1. PaVO4 (space group Cmmm): r2SCAN calculated band gap 0.3 eV
2. BaCoUS3 (space group No. 63): HSE06 calculated band gap 0.0 eV
3. BaPbTeO6 (space group No. 149): HSE06 calculated band gap 3.4 eV
4. Rb2CeAcTe4 (space group No. 10): HSE06 calculated band gap 2.4 eV
5. ordered Hf0.5Zr0.5Zn (space group No. 123): r2SCAN calculated band gap 0.0 eV
6. Ba2GaTeS5 (space group Cmc21): HSE06 calculated band gap 0.0 eV
7. Co2PdPt8 (space group No. 12): HSE06 calculated band gap 0.0 eV
8. SrRu2Ga2C (space group No. 123): HSE06 calculated band gap 0.0 eV